Calculated properties

compound	symmetry	functional	remark	mixing energy relative to NaH and LiH in the Fm3̄m structure [meV/atom]
NaLiH2	P4/mmm	PW91	doubtful: it includes the strain energy of another functional's geometry	65.70